Calculations on the etch step (*Si)2(*SiF)Si• + SF4(g) → (*Si)2(*SiF)SiF + SF3(g) (the dangling bond taking F from SF4) on F-Si(100) surface (2×1, 1 F on each dimer atom) (supercell cross-section 1.18 nm²) with r²SCAN+rVV10 (remark: a structure isn't fully relaxed) yield a ZPE(separated products) − ZPE(separated reactants) of -0.04 eV.

With r²SCAN+rVV10, we obtain for the etch step Br(g) → Br (on its neighbour Ge), with none of the surface's bonds parted (the first reaction of Br• near the Ge-Ge back bond of (*Ge)GeBr3; once the site has reacted with 2 HBr) on Ge(100)-(2×1) slab fully H-capped at the dimers, one H per dimer atom (1.28 nm^2 surface supercell) (remark: its electronic state is in doubt; without the halogen atom's spin-orbit coupling) a zero-point energy correction to the reaction energy, from separated reactants to product of 0.01 eV.

Calculations on the etch step *InF3 + *O + HF(g) + HF(g) → *InF3-F + *O-H + HF(g) (HF splitting its H-F bond over InF3 and O, with a second HF as the proton's relay) on fluorinated bixbyite In2O3(111), with 10.1 F per nm² (at a site with one In that starts bonded to O at 2.09, O at 2.17, O at 2.29, F at 2.11, F at 2.16 and F at 2.24 Å, 1.78 nm² cell) with r²SCAN+rVV10 (remark: a surface atom is also pulled from its site; the surface has many forms, and lower ones may exist) yield a ZPE(separated products) − ZPE(separated reactants) of 0.11 eV.

With r²SCAN+rVV10, we obtain for the ligand transfer F* + Ga(NMe2)3 → NMe2* + GaF(NMe2)2, which hands NMe2 to a top Si atom (originally bonded to 3 O and 1 F) on amorphous SiO2 with 4.1 F per nm² (1.45 nm² cell) (remark: one patch of a glass that a learned potential made; other bonds change too; the surface is metastable, as it has a lower form) a ΔE_ZPE for the reaction, from isolated reactants to isolated products of 0.01 eV.